{"formula": "crystalline Ta3W in contact with HfO2", "xc": "r2SCAN with HSE06 band edges", "remark": "a learned potential made the glass; doubtful", "Schottky barrier to the valence band [eV]": 4.093}
{"formula": "ErSi on an AlGaN2 (000-1) substrate", "xc": "r2SCAN with HSE06 band edges", "remark": "this method failed its lab check; 4f levels left out", "Schottky barrier to the conduction band [eV]": 1.99, "Schottky barrier to the valence band [eV]": 2.19}
{"formula": "CaCl2 (110) on top of SiO2 (100) [I-42d]", "xc": "r2SCAN+rVV10", "shortest interatomic distance across the interface [Å]": 2.06}
{"formula": "Ti (10-10) on top of Ba3W2O9 (11-20)", "xc": "r2SCAN+rVV10", "shortest interatomic distance across the interface [Å]": 1.92, "interface dipole [eV]": 2.74}